{"compound": "wurtzite aluminum nitride", "space_group": "P63mc", "system": "C-vacancy pair (CN–VN), charge state +2", "method": "r2SCAN meta-GGA", "remark": "such values missed their lab check, which had only other elements", "Al 2p binding energy shift relative to defect-free bulk in the initial-state approximation (single atom 1.4 Å from the defect centre) [eV]": 0.86, "Al 2p binding energy shift relative to defect-free bulk in the initial-state approximation (single atom 2.1 Å from the defect centre) [eV]": 0.38, "mean initial-state Al 2p binding energy shift of 2 atoms at 2.7 Å from the defect centre, relative to the pristine crystal [eV]": 1.71, "mean initial-state Al 2p binding energy shift of 2 atoms at 3.0 Å from the defect centre, relative to the pristine crystal [eV]": 0.24, "Al 2p binding energy shift relative to defect-free bulk in the initial-state approximation (single atom 3.9 Å from the defect centre) [eV]": 1.38, "Al 2p binding energy shift relative to defect-free bulk in the initial-state approximation (single atom 4.4 Å from the defect centre) [eV]": 0.55}
{"compound": "α-Al2O3", "space_group": "R-3c", "system": "C on O's site next to a vacancy of O, charge +2", "method": "r2SCAN meta-GGA", "remark": "such values missed their lab check, which had only other elements", "Al 2p binding energy shift relative to defect-free bulk in the initial-state approximation (single atom 3.6 Å from the defect centre) [eV]": 0.87}